At the r2SCAN+rVV10 level, wurtzite MnS shows an electron DOS mass of 3.22 m0, a lightest principal electron mass of 1.50 m0, a largest principal value of the conduction-band effective mass tensor of 5.64 m0, an interband spacing to the next-higher band at the electron band edge of 0.11 eV, a hole DOS mass of 5.53 m0 and a lowest hole effective mass in any crystal direction of 3.40 m0.

At the r2SCAN, of the electrons alone, at long wavelengths level, monoclinic MoNbO₅Cl (#6) shows a birefringence Δn of 0.172 and an index of refraction of 2.088.

At the DFT-r2SCAN level, hexagonal NbTi₂C₃ (#194) shows a density ρ of 5.92 g/cm3, a formation energy ΔEcp relative to the most competing phases of 52 meV atom⁻¹, a cohesive energy Ec of 7.29 eV/atom and a density of states at the Fermi energy of 0.39 per eV per atom.

According to r2SCAN+rVV10, BaAc2Te4 (I-42d) has a density ρ of 7.16 g/cm3, a formation energy ΔEcp relative to the most competing phases of -34 meV atom⁻¹ and a cohesive energy Ec of 4.86 eV/atom.

According to DFT-HSE06, trigonal HfHg₃Te₂F₆ (#164) has a calculated Eg (direct) of 3.49 eV.

At the r2SCAN+rVV10 level, monoclinic HgCaCl₄ (#13) shows an E_f of -1.79 eV/atom.

At the r2SCAN+rVV10 level, triclinic SiB₂O₅ (#1) shows a density ρ of 2.10 g/cm3 and a cohesive energy Ec of 6.66 eV/atom.

According to r2SCAN+rVV10, for the best-conducting or the mean polarisation, BaPoI (P4/nmm) has a lowest plasmon energy for the electric field along the most conductive direction or averaged over directions of 2.47 eV.

According to DFT-PBE, LiMgZnGa (F-43m) has a calculated energy gap of 0.00 eV.

According to r2SCAN+rVV10, from the optical spectrum, rhombohedral Cu₂NaS₂ (#166) has a Drude plasma frequency of 3.82 eV.

At the DFT-PBEsol level, rhombohedral K₄Li₃Be₃BF₁₆ (#161) shows an E_f of -3.08 eV/atom.

According to r2SCAN, of the electrons alone, at long wavelengths, Na3AsS4 (Pmn21) has an index of refraction of 1.806 and a birefringence Δn of 0.021.

According to DFT-HSE06, KTaO3 (Pm-3m) has a magnetization M of 0.00 Bohr magnetons per atom.

According to r2SCAN+rVV10, hexagonal YRbI₃ (#194) has an energy width ΔE of the transparent range above the lowest plasmon resonance of 2.91 eV, a width of the hyperbolic energy window of 0.82 eV, a chroma in the L*a*b* color space of 5, a color coordinate L* of 35, a CIELAB red–green component of 1 and a yellowness (b*) of -5.

At the r2SCAN+rVV10 level, monoclinic SiTeS (#9) shows a cell volume per atom of 27.9 Å³ per atom.

At the linear response in r2SCAN level, D022 Ga₃Hf shows a λep of 0.29.

At the PBEsol, at 300 K with vibrations level, hexagonal SnCuSc (#186) shows a PBEsol volume at 300 K including vibrational effects of 18.74 Å³ per atom.

According to DFT-r2SCAN, L12 HfPt3 (Pm-3m) has a ρ(300 K) of 7.1 μΩ·cm.

At the GW (G0W0@r2SCAN) level, spinel CdY₂S₄ shows a calculated energy gap of 2.70 eV.

At the DFT-r2SCAN level, Hg4TaCl6 (P-31m) shows a cell volume per atom of 26.1 Å³ per atom.

According to r2SCAN+U, trigonal MoLiCsO₄ (#158) has an E_f of -2.19 eV/atom.

According to DFT-r2SCAN, Pt9Si (Cmmm) has a magnetization M of 0.00 Bohr magnetons per atom.

At the DFT-r2SCAN level, rhombohedral ordered Rb₀.₄Na₀.₆NbO₃ (#161) shows an optical dielectric constant of 4.90.

At the DFT-r2SCAN level, orthorhombic LaNaGeSe₄ (#40) shows a density ρ of 4.83 g/cm3, a formation energy ΔEcp relative to the most competing phases of -7 meV atom⁻¹ and a cohesive energy Ec of 4.03 eV/atom.